Crystal, Symmetry, Functional, Result
TeSe2, No. 5, r2SCAN+rVV10, percentage change in lattice constant a for a volume change of 1% 0.61; Δb/b (%) per 1% ΔV/V 0.49; percentage change in lattice constant c for a volume change of 1% -0.10
YRu2Ge2, No. 139, r2SCAN meta-GGA, percentage change in lattice constant a for a volume change of 1% 0.30; percentage change in lattice constant c for a volume change of 1% 0.40
Zr2O(PO4)2, No. 64, r2SCAN meta-GGA, percentage change in lattice constant a for a volume change of 1% 0.45; Δb/b (%) per 1% ΔV/V 0.30; percentage change in lattice constant c for a volume change of 1% 0.26
AgZnScF6, P-31c, r2SCAN meta-GGA, percentage change in lattice constant a for a volume change of 1% 0.04; percentage change in lattice constant c for a volume change of 1% 0.91